First-principles data

We ran r²SCAN+rVV10 on Mn(C4H4N2)2(SeCN)2 (C2/m, No. 12) and found that its electron effective mass along [010] is 1.6 m_e, its effective electron mass at 13° to the a* axis is 12 m_e and its effective mass of electrons at an angle of 13° to the crystallographic c axis is 28 m_e.
When CaNi4AsP2 (P4/mmm, No. 123) is calculated with DFT-r2SCAN, the Re(ε) at 633 nm is -0.12 and the imaginary permittivity ε″ at 633 nm is 9.5.
When Ti2Nb5Ru (Pbam, No. 55) is calculated with DFT-r2SCAN, the first-neighbor distance r(Ti–Ru) is 2.65 angstrom and the dNN(Nb–Nb) is 2.77 angstrom.
We ran r²SCAN+rVV10 on Rb2Tl2SnBr6 (C2/m, No. 12) and found that its occupied Sn 5s band centre relative to the VBM is -4.91 eV, its number of 5p electrons per tin atom in filled states is 1.4, its number of 4p electrons per bromine atom in filled states is 5.5 and its occupied Br 4p band centre relative to the VBM is -2.03 eV.